With DFT (PBEsol), we obtain for Ga₄P₂AsSb (P4̄2m, no. 111) a lowest optical phonon at the zone centre (negative if imaginary) of 69.93 cm⁻¹.